spin-polarized r2SCAN+rVV10 on geometries relaxed without spin run on a shorted capacitor of wurtzite Al0.75Sc0.25N (0001) between V(110) electrodes, 8 cation planes thick, ordered alloy with zigzag chains of the rarer cation, bcc V strained to fit the film, single domain (remark: the same calculation in r2SCAN+rVV10 missed its lab check; the electrode is strained by up to 5.3%; an interface reacted; includes any change in the interface's bonding) finished: n-type SBH difference between polarization states (away from minus toward the electrode) = -0.59 eV
r2SCAN+rVV10 run on Ge(100)-(2×1), with one F on each dimer atom, etch step (*Ge)2(*GeF)GeF + H2O(g) → (*Ge)2(*GeF)Ge(OH) + HF(g) (H2O replacing F), 1.28 nm² cell (remark: its k-points omit Γ, so the gap may be too wide) finished: computed Eg of the thin slab before reaction, surface states included = 1.35 eV, computed thin-slab bandgap (transition state, surface states included) = 1.32 eV, computed Eg (thin slab with surface states, after the step, any gaseous product desorbed) = 1.36 eV
r2SCAN run on cubic ZnS (F-43m) with Cl on 3.12% of the S sites (8.0×10²⁰ cm⁻³), periodic array of neutral dopants, at the undoped r2SCAN lattice (remark: not checked against measurements; rough, as the carriers share unlike valleys) finished: direction-averaged linear strain of the lattice at zero stress = 0.410 %, fractional lattice constant change divided by dopant number density = 5.14 Å^3, computed Eg(strained) − Eg(unstrained) for the dopant-induced lattice strain alone = -0.057 eV
r2SCAN run on GaSb (F-43m), O on Sb's site at the Sb core of the 90° Shockley partial, Burgers vector 1/6⟨112⟩, line along ⟨110⟩, glide plane (111), core structure: glide set, with the double-period reconstruction, one defect per 17.3 Å of line finished: nearest-neighbor distance of O in bulk, q = -1 = 1.96 angstrom, q_Löwdin(O), bulk, defect charge -1 = -0.68 e
r2SCAN+rVV10 run on one molecule of H₂S on a freestanding graphene monolayer missing two fused six-membered rings (10 atoms), with one hydrogen atom on each of the 8 pore-edge atoms, at the transition state for passing through (remark: a lower path may be missing) finished: minimum H(molecule)–C(membrane) separation = 2.49 angstrom, maximum S-H bond length of the molecule = 1.340 angstrom, widening of the pore, nearest-H in-plane shift away from the guest, averaged = 0.17 angstrom, widening of the pore, nearest-C in-plane shift away from the guest, averaged = 0.08 angstrom, largest shift in position of a sheet atom = 1.26 angstrom, energy penalty for distortion of the host sheet = 0.31 eV
r2SCAN+rVV10 run on F-covered bixbyite In₂O₃(111) with 3.4 F atoms per nm², top In atom (originally bonded to 3 O and 3 F) carrying 1 OH (the surface has 1 F fewer), 1.78 nm² cell finished: Bader charge of the In atom = 2.01 e, overall QTAIM (Bader) charge of the ligands = -0.66 e, Δz(In), outward positive = 0.01 angstrom, shortest surface bond of the In atom = 2.11 angstrom, number of surface atoms still bonded to the In atom = 5
PBEsol on HSE06 geometries run on 3C-silicon carbide (F-43m, No. 216), complex of B on the C site and P on the Si site, 3C polytype, charge +1, spin 1/2, about Cs symmetry, nucleus: P with 3 C at 1.83 Å and 1 B at 1.86 Å, part of the defect, 1.86 Å from the atom with the most spin (remark: probably depends on the cell's size; the isotropic part lacks core polarization; in a test radical the isotropic part was over 25% off the all-electron value) finished: A_iso(³¹P) = -27.6 MHz, axial hyperfine parameter b of phosphorus-31 (with A∥ = a + 2b) = -1.01 MHz
HSE06 run on ferroelectric lithium tantalate, Co on the Li site (remark: a further charge may be stable; the carriers may be the host's own; a charge may not be stable; this method missed its lab check) finished: upper limit of the stable charge-state range = 6 e